Computed values

At the r2SCAN level, a threefold-coordinated Ge with two Si and one Ge neighbours and an unpaired dangling bond, near SiO2 on relaxed Si0.5Ge0.5(001) (0.5 Å into the Si0.5Ge0.5 from interface 2, total charge +1, reaction: Ge-H → bare Ge + H in a nearby bond) (remark: one path at one site in one model; the products have a lower arrangement; only H's modes are counted; the same calculation in HSE06 missed its lab check) shows a zero-point energy contribution to the forward reaction barrier for hydrogen (¹H) of -0.056 eV, a ZPE(TS) − ZPE(initial state), D isotope of -0.039 eV, a zero-point energy correction to the reverse barrier for hydrogen of -0.071 eV, a zero-point energy correction to the reverse barrier for deuterium of -0.050 eV, a zero-point energy correction to the reaction energy, with hydrogen of 0.015 eV and a reaction ZPE change, products minus reactants, with D of 0.011 eV.